Computed values

We ran rVV10 on monoclinic Hf₂TaS₃Te₃ (space group Cm, No. 8) and found that its density of states N(E) averaged over approximately E_F ± 0.2 eV is 0.435 states/eV per atom, its shear modulus (VRH average) is 19.41 GPa, its E_Hill is 48.26 GPa and its Hill-averaged Poisson ratio is 0.243. We ran r2SCAN on a (010)-oriented monoclinic Y₃Co₂Sn₃ surface (space group C2/m, No. 12) (10.8 Å slab) and found that its density of states N(E) averaged over approximately E_F ± 0.2 eV is 0.856 states/eV per atom.